{"compound": "pristine iridium (111) substrate", "system": "N atom (in C4H12N2Ti; bonded to 2 C and Ti) of the adsorbed product of the step Ti(NMe2)3* → Ti(NMe2)2* + NMe2* (earlier: Ti(NMe2)4 dissociates at its bond to NMe2), at a coverage of 0.98/nm²", "method": "r2SCAN ΔSCF on r2SCAN+rVV10 geometries", "remark": "its lab check passed, but had no case like this; the product may have lower forms", "N 1s BE (vs. EF, one-point calibration to experiment) [eV]": 397.61}
{"compound": "transition state for O diffusion into Ru(10-11)", "system": "oxygen coverage 1.5 nm⁻², connecting the most favorable sites on the surface and at most 2.15 Å beneath it", "method": "rev-vdW-DF2", "vibrational wavenumber of O in the frozen host (lower of two modes normal to the path) [cm^-1]": 369, "frequency ν of the stiffer of the two O vibrations perpendicular to the diffusion path, host held fixed [cm^-1]": 451}
{"compound": "HZO (HfZrO₄)", "space_group": "Pc", "system": "Y_Zr-Ta_Hf, polar orthorhombic phase, Hf and Zr in alternate (001) planes, charge +1, spin 1/2, about C1 symmetry, nucleus: Zr with 7 O at 1.98 to 2.32 Å, 3.1 Å from the atom with the most spin", "method": "DD-PBE0 on HSE06 geometries", "remark": "a lower, rearranged state exists", "quadrupolar coupling constant of ⁹¹Zr [MHz]": 30.3, "site spin magnetisation (Voronoi-cell integration) [electrons]": -0.006}
{"compound": "α-quartz SiO2", "space_group": "P3221", "system": "P on Si's site next to Zr on Si's site, charge 0, spin 1/2, about C1 symmetry, nucleus: Zr with 5 O at 1.92 to 2.76 Å, part of the defect, 3.15 Å from the atom with the most spin", "method": "PBEsol on HSE06 geometries", "remark": "this charge is never the stable one; the isotropic part lacks core polarization", "⁹¹Zr dipolar hyperfine term T (A∥ = a_iso + 2T) [MHz]": 0.32}
{"compound": "clean h-La₂O₃(0001) surface", "system": "C atom (bonded to O and 2 C, and to O of the surface) of intact adsorbed acetylacetone (enol), at a coverage of 0.83/nm²", "method": "PBEsol ΔSCF on r2SCAN+rVV10 geometries", "remark": "not checked against measurements; at best metastable, as a reacted form is lower; a little less sure, as it converged slowly", "C 1s core-level shift relative to C bonded to O and 2 C in gas-phase Hacac (heavy-atom neighbors at 1.31, 1.38 and 1.49 Å) [eV]": -0.57}
{"compound": "freestanding (100)-oriented ZrO₂ thin film 3 cation layers thick, cut from the ferroelectric orthorhombic Pca2_1 phase", "system": "polar axis ∥ c, adsorbate-free", "method": "r2SCAN+rVV10", "remark": "not checked against measurements; it may have no barrier to the lower form; only metastable; the k-mesh can miss a band edge", "electron affinity from the bulk band edge for the surface with the higher vacuum level [eV]": 3.48, "Eea relative to the bulk conduction-band edge (face with the lower vacuum energy) [eV]": 3.24}
{"compound": "hydrogen interstitial (H_i) in amorphous Sn-Zn oxide with Sn:Zn = 2:1", "system": "charge state q = +1, hydroxyl with r(O–Sn) = 2.07, 2.17, 2.52 Å and r(H···O) = 1.97 Å to the next O", "method": "DFT-r2SCAN", "remark": "a learned potential made the glass; this method's wavenumbers just missed their lab check", "harmonic O–H bond-stretching wavenumber [cm^-1]": 3572, "O–H distance [angstrom]": 0.974, "Bader charge of the hydrogen atom [e]": 0.61}
{"compound": "m-hafnium oxide", "system": "v_O-Ca_Hf, charge -1, spin 1/2, on the O site with 3 Hf at a mean 2.08 Å, about C1 symmetry, nucleus: O with 3 Hf at 2.09 to 2.22 Å and 1 Ca at 2.33 Å, 4.52 Å from the atom with the most spin", "method": "DFT-HSE06", "¹⁷O HFC principal value Aii (lowest in magnitude) [MHz]": -3.90, "principal component of A(¹⁷O) with the second-largest magnitude [MHz]": -4.07, "oxygen-17 hyperfine interaction tensor eigenvalue farthest from zero [MHz]": -12.8, "core-polarisation term of the isotropic ¹⁷O HFCC [MHz]": 1.88}
{"compound": "transition state of the gas-phase reaction Ru(C2H5)Cp(CO)2 + Si(OH)(OSiH3)3 → Ru(OSi(OSiH3)3)Cp(CO)2 + C2H6", "system": "singlet path, step 1 of 2; second reactant: a molecular model of a lone silanol; surface modeled: silica", "method": "ωB97X-D3(BJ)", "distance between the H and C atoms that become bonded in the reaction [angstrom]": 1.28, "MBO(H–C) for the bond formed during the reaction": 0.50}
{"compound": "isolated Ru adatom at the B-type step (triangular microfacet) on Hf(0001)", "method": "DFT-PBEsol", "remark": "the adatom is metastable, as it's lower once it enters or rearranges the surface", "relative energy of the lower-edge step site (terrace = 0) [eV]": -0.911}
{"compound": "diamond cubic Si", "space_group": "Fd-3m", "system": "Au on Si's site next to Te on Si's site, charge 0, spin 1/2, about Cs symmetry, nucleus: Si with 3 Si at 2.32 to 2.36 Å and 1 Au at 2.37 Å, 2.37 Å from the atom with the most spin, mean of 2 alike", "method": "r2SCAN on HSE06 geometries", "remark": "the isotropic part lacks core polarization", "²⁹Si a_iso [MHz]": -95.8, "axial spin-dipolar term b of the ²⁹Si A-tensor (A∥ = a_iso + 2b) [MHz]": -21.2}
{"compound": "Sn₅Li₂", "space_group": "P4/mbm", "system": "r2SCAN-optimized geometry", "method": "HSE06 + Boltzmann transport with a constant mean free path", "remark": "the same calculation in r2SCAN missed its lab check; a component's sign depends on the scattering that is assumed", "ordinary low-field Hall coefficient RH for B ∥ a at 295 K (negative for electrons) [×10⁻¹⁰ m³/C]": 0.143, "low-field ordinary Hall coefficient RH at 295 K for B ∥ c [×10⁻¹⁰ m³/C]": -0.215, "direction-averaged ordinary low-field Hall coefficient RH at 295 K (negative for electrons) [×10⁻¹⁰ m³/C]": 0.024}
{"compound": "surface reaction HCOOH_ads → COOH_ads + H_ads on Mo(110) with 1.7 × 10¹⁴ cm⁻² of preadsorbed (CH₃)₃CN", "system": "1.75 nm² surface supercell", "method": "r2SCAN+rVV10//rev-vdW-DF2", "remark": "the same calculation in rev-vdW-DF2 missed its lab check on clean surfaces' barriers; the clean surface's cell may differ in width", "transition-state destabilization relative to the clean surface, both energies referenced to the gas (positive = less stable) [eV]": -0.11}
{"compound": "Si dangling bond (backed by three O) with added SH near the interface of SiO2 on Si(110)", "system": "4.3 Å into the a-SiO₂ from interface 2", "method": "DFT-HSE06", "remark": "one site in one model; the site was built around H, so may be tight; a lower structure may be missing; not checked against measurements", "passivation reaction energy (negative if exothermic) exchanging atoms with orthorhombic S8 and H2 molecules (Fermi level at mid-gap of Si) [eV]": -2.00, "passivation energy with H₂S, releasing 1/2 H₂ (negative if exothermic, Fermi level at Si midgap) [eV]": -1.57}
{"compound": "clean Si(001)-2×1 with −3.0% in-plane biaxial strain", "system": "reaction Bi (adatom) + Si (top layer) → Bi (top layer) + Si (adatom) (an adatom's exchange into the top layer), surface cell area 2.22 nm²", "method": "r2SCAN+rVV10", "ZPE contribution to the activation energy [eV]": -0.04, "ΔZPE of reaction [eV]": -0.01}
{"compound": "Ni(CH2CHCH2)Cp adsorbed on Ni/Si-terminated NiSi(111) precovered with 3.5 CH3 per nm²", "system": "1.16 nm² cell", "method": "rev-vdW-DF2", "Bader charge on the adsorbate (net) [e]": -0.70, "ΔΦ_ads [eV]": -0.44, "top harmonic vibrational frequency of the adsorbed species [cm^-1]": 3152}
{"compound": "titanium disilicide (TiSi₂)", "space_group": "Cmcm", "system": "Wᵢ center", "method": "DFT-r2SCAN", "net Bader charge of tungsten [e]": -1.18, "μ(W) [Bohr magnetons]": 0, "trace of the relaxation volume tensor [Å3]": 34.4, "d_min(W-Si) [angstrom]": 2.28, "d_min(W-Ti) [angstrom]": 2.66}
{"compound": "gaseous AsH2Et", "system": "name: ethylarsine", "method": "binary-encounter-Bethe (BEB) theory on G0W0 levels//ωB97X-D3(BJ)", "remark": "not checked against measurements", "total electron ionization cross section at 70 eV [Å²]": 11.1, "total electron ionization cross section at 100 eV [Å²]": 10.5, "total electron ionization cross section at 200 eV [Å²]": 7.93, "total electron ionization cross section at 500 eV [Å²]": 4.49, "total electron ionization cross section at 1000 eV [Å²]": 2.68}
{"compound": "wurtzite aluminum nitride", "system": "Nᵢ-Zr_Al, charge -1, spin 1/2, about C1 symmetry, nucleus: N with 3 Al at 1.76 to 2.00 Å and 1 Zr at 2.05 Å, part of the defect, 2.06 Å from the atom with the most spin", "method": "DD-PBE0 on HSE06 geometries", "remark": "this charge is never the stable one", "isotropic ¹⁴N hfcc [MHz]": 36.2, "¹⁴N anisotropic hyperfine constant b (A∥ = a + 2b) [MHz]": 22.2, "¹⁴N quadrupole coupling constant e²qQ/h [MHz]": 2.04, "site spin magnetisation (Voronoi-cell integration) [electrons]": 0.399}
{"compound": "alpha-alumina", "space_group": "R-3c", "system": "Os_Al center, charge 0, spin 1/2, about C3 symmetry, nucleus: O with 4 Al at 1.84 to 1.99 Å, 4.39 Å from the atom with the most spin, mean of 3 alike", "method": "r2SCAN on HSE06 geometries", "¹⁷O quadrupole coupling constant [MHz]": 2.12, "site spin magnetisation (Voronoi-cell integration) [electrons]": 0.002}
{"compound": "WCl₅ on an otherwise clean Pd(111) surface", "system": "adsorbed without dissociation, 0.95/nm²", "method": "r2SCAN+rVV10", "distortion energy of the surface on adsorption [eV]": 0.08, "distortion energy of the adsorbate, E_dist,ads [eV]": 2.11, "interaction term of the adsorption energy, with adsorbate and surface in their deformed geometries [eV]": -5.80, "nonlocal dispersion component of E_ads [eV]": -0.95, "zero-point energy change upon adsorption (ΔZPE) [eV]": 0.00, "top harmonic vibrational wavenumber of the adsorbate [cm^-1]": 355}
{"compound": "isolated neutral Os–Hg diatomic system", "system": "putative electronic ground state", "method": "scalar-relativistic r2SCAN", "ΔE from the lowest to the next-lowest electronic configuration found at R = 1.1 Å [eV]": 0.46, "ΔE from the lowest to the next-lowest electronic configuration found at R = 1.2 Å [eV]": 0.84, "ΔE from the lowest to the next-lowest electronic configuration found at R = 1.3 Å [eV]": 0.72, "ΔE from the lowest to the next-lowest electronic configuration found at R = 1.4 Å [eV]": 0.50, "ΔE from the lowest to the next-lowest electronic configuration found at R = 1.5 Å [eV]": 0.30, "ΔE from the lowest to the next-lowest electronic configuration found at R = 1.8 Å [eV]": 0.10}
{"compound": "amorphous In-Ga oxide (In:Ga = 2:1)", "system": "nearest metal to an H on metal at an O vacancy holding one H (charge +1)", "method": "HSE06 on r2SCAN geometries", "remark": "such values missed their lab check, which had only other elements; a learned potential made the glass; some sites include a lasting rearrangement of the glass", "mean abs(C_Q) of ¹¹⁵In over 10 sites where the atom is In [MHz]": 172, "¹¹⁵In quadrupole coupling e²qQ/h (C_Q), smallest magnitude among 10 sites occupied by In [MHz]": 74, "max. absolute ¹¹⁵In QCC (C_Q, 10 In sites) [MHz]": 302, "¹¹⁵In NQCC (C_Q) magnitude scatter (1σ, N = 10 In sites) [MHz]": 85, "mean abs(C_Q) of ¹¹⁵In over 3 sites coordinated by 4 O and 1 H [MHz]": 260, "mean abs(C_Q) of ¹¹⁵In over 5 sites coordinated by 5 O and 1 H [MHz]": 110}
{"compound": "amorphous In-Ga-Zn oxide (In:Ga:Zn = 1:3:2)", "system": "Ga atom (bonded to 5 O; 2.91 Å from the defect) at interstitial H (charge -1; as a hydroxyl; nearest metals Zn at 2.7 Å, Ga at 2.7 Å, Ga at 2.9 Å, In at 2.9 Å and Ga at 3.2 Å)", "method": "DFT-r2SCAN", "remark": "such values missed their lab check; a learned potential made the glass; metals trap two of the electrons, and in HSE06 such forms are almost never as stable as charge +1", "NQCC C_Q for Ga-71 [MHz]": 8.9, "EFG tensor asymmetry": 0.44}
{"compound": "c-boron phosphide", "system": "Sc_B center", "method": "DD-RSH-CAM", "remark": "less sure for a partly filled d or f shell", "(+1/0) defect level above the top of the valence band [eV]": 0.56, "donor ionization energy (+1/0) [eV]": 1.39}
{"compound": "CO adsorbed on bare Ni(100)", "system": "coverage 1.04 per nm², intact", "method": "r2SCAN+rVV10", "minimum C-Ni distance between adsorbate C and surface Ni [angstrom]": 2.02, "largest change in C–O bond distance upon adsorption [angstrom]": 0.071}
{"compound": "AlTa₂C", "space_group": "P6₃/mmc", "system": "diffusion of interstitial Cl, transition state (highest barrier) for (001) in-plane diffusion, Cl surrounded by 3 Al, 3 Ta, 1 C, host Al off its lattice positions", "method": "DFT-r2SCAN", "d_min(Cl-Al) [angstrom]": 2.34, "d_min(Cl-Ta) [angstrom]": 2.36, "d_min(Cl-C) [angstrom]": 2.84, "distance from Cl to the nearest ideal Al lattice site (vacant) [angstrom]": 1.77, "jump length of Cl [angstrom]": 1.92}
{"compound": "intermediate of the gas-phase ligand exchange Ti(N(CH3)2)4 + SiH2I2 → Ti(N(CH3)2)3I + SiH2IN(CH3)2", "system": "spin singlet, original and newly formed bonds coexisting", "method": "ωB97X-D3(BJ)", "entropy relative to the separated reactants at 298 K and 1 bar [J/(mol K)]": -215.0, "overall charge on the first reactant's atoms by Hirshfeld (stockholder) partitioning [e]": 0.20}
{"compound": "t-phase HfO₂ (P42/nmc) with 6.25% La (cation-site basis) and 1.56% compensating O vacancies (O-site basis)", "system": "epitaxially strained to the (111) plane of the polar phase at +3% biaxial strain, in its own lowest-energy orientation, single Hf₃₀La₂O₆₃ SQS", "method": "DFT-r2SCAN", "remark": "not checked against measurements; the tetragonal cell is distorted, and is tetragonal only on average", "⟨ε∞⟩": 4.60}
{"compound": "CaF2(111)", "system": "ligand transfer F* + Sn(acac)2 → acac* + SnF(acac), which hands acac to a top Ca atom (originally bonded to 7 F), 1.52 nm² cell", "method": "transition-state theory on ωB97M-V//r2SCAN+rVV10", "remark": "r2SCAN+rVV10 missed its lab check on barriers; a higher saddle may lie on the way; a lower path may exist; the products lie above the transition state", "log10 of the rate constant (s⁻¹) from the adsorbed state at 150 °C": 2.8, "log10 of the rate constant (s⁻¹) from the adsorbed state at 250 °C": 4.7, "log10 of the rate constant (s⁻¹) from the adsorbed state at 350 °C": 5.9}
{"compound": "Mo diffusion along the Σ9 (221)[1-10] symmetric tilt grain boundary in fcc Rh", "method": "DFT-r2SCAN", "remark": "this method missed its lab check", "sum of migration energy along [1-10] and any defect formation energy [eV]": 2.50, "sum of migration energy along [11-4] and any defect formation energy [eV]": 2.54, "activation energy in the easiest direction minus the bulk value [eV]": -1.43, "activation energy of the triple product sδD_gb minus that of bulk diffusion (easiest direction) [eV]": -1.60}
{"compound": "wurtzite GaN", "space_group": "P63mc", "system": "Ca on Ga's site next to Mg on Ga's site, charge -1, spin 1/2, about Cs symmetry, nucleus: Ga with 4 N at 1.94 to 1.95 Å, 3.35 Å from the atom with the most spin", "method": "PBEsol on HSE06 geometries", "nuclear quadrupole coupling constant (NQCC) of gallium-69 [MHz]": 3.69, "site spin magnetisation (Voronoi-cell integration) [electrons]": -0.001}